DFT results

* amorphous indium zinc oxide (1:3 In:Zn) with one O replaced by F, on a fourfold-coordinated O site with Zn neighbors at 1.92, 1.96, 1.99 and 2.02 Å in the defect-free host: HSE06 (relaxed in HSE06) (remark: a learned potential made the glass; not checked against measurements; one site in one model; includes a lasting rearrangement of the glass) Fermi level, counted upwards from the conduction band minimum, at which the ion takes two electrons and parts into a neutral O vacancy and a distant ion (charge +1) 0.89 eV
* aqueous Zn–Te oxidation reaction between H2O2 and the Zn(OH)(H2O)2–TeH molecular cluster model of ZnTe, stepwise oxidative pathway, 1 M etchant, 3 added explicit waters: ωB97M-V/C-PCM//B3LYP-D4 (remark: this method missed its lab check; includes the metal's uptake of water; the metal may hold too few waters) ΔG(separated reactants → reactant complex) at 25 °C -19.0 kJ mol⁻¹, first transition-state free energy with respect to infinitely separated reactants (zinc–oxygen bond formation and hydrogen transfer, 25 °C) 26.0 kJ mol⁻¹, relative free energy of the pre-cleavage intermediate carrying a new non-aqua ligand on the metal (25 °C, sum of isolated reactants set to zero) -8.1 kJ mol⁻¹, G(product complex) − G(separated reactants) at 25 °C -192.0 kJ mol⁻¹
* ZrSiO4 [I41/amd], F on O's site next to interstitial H, charge -1, spin 1/2, about C1 symmetry, nucleus: O with 1 Si at 1.65 Å and 2 Zr at 2.17 to 2.25 Å, 4.49 Å from the atom with the most spin: r2SCAN on HSE06 geometries (remark: the sign means little, as η is near 1) ¹⁷O NQCC 2.94 MHz
* amorphous multicomponent oxide with In, Ga and Zn cations in a mole ratio of 2:1:2, O atom (bonded to 3 In and 1 Ga; 2.81 Å from the defect) at an O vacancy (charge 0; the missing O was bonded to 2 In, 1 Ga and 1 Zn; nearest metals Zn at 1.5 Å, Ga at 1.6 Å, In at 2.7 Å, In at 2.7 Å and Zn at 3.2 Å): LAK on r2SCAN geometries (remark: such values missed their lab check; a learned potential made the glass) ¹⁷O quadrupolar coupling constant C_Q -1.16 MHz
* unimolecular surface reaction Me-amd* → CH3NC(CH3)NCH2* + H* over Cu(111), Me-amd: N,N'-dimethylacetamidinate: rev-vdW-DF2 r(C···H) of the scissile bond in the transition structure 1.85 Å, absolute value of the transition-state imaginary frequency, frozen slab 567 1/cm, q_Bader(ads) at the TS -0.50 e, ΔZPE‡ (forward) -0.20 eV
* 4H-silicon carbide [P6_3mc, #186], substitutional chlorine impurity at the carbon site next to a substitutional arsenic impurity at the silicon site, 4H polytype, charge -1, spin 1/2, on the hexagonal site of C and the hexagonal site of Si, about C1 symmetry, nucleus: C with 4 Si at 1.87 to 1.89 Å, 4.41 Å from the atom with the most spin: HSE06 hybrid DFT isotropic ¹³C hyperfine coupling constant 27.0 MHz, ¹³C anisotropic hyperfine parameter b (A∥ = a + 2b) 1.18 MHz, site spin magnetisation (Voronoi-cell integration) 0.014 electrons, local s-channel spin population (PAW-sphere projection) 0.004 electrons, PAW-sphere p spin population of the atom 0.006 electrons
* α-cristobalite SiO2(101) with 4.9 Q³ silanols/nm², surface O atom (bonded to H and Si, and to Mn of the adsorbate; 0.1 Å above the adsorbate-free surface's top heavy atom) beside the adsorbed product of the step O-H* + MnCp2 → O-Mn(C5H5)* + CpH, surface coverage 0.61 nm⁻²: r2SCAN+rVV10 (remark: the product may have lower forms) O–H bond length 0.96 Å, O–Si bond length 1.65 Å, d(O–Mn_ads) 2.31 Å
* amorphous La2Si2O7 with one added Ni atom, E_F at midgap: r2SCAN+rVV10 on r2SCAN geometries (remark: not checked against measurements; a learned potential made the glass) ground-state charge state 1 e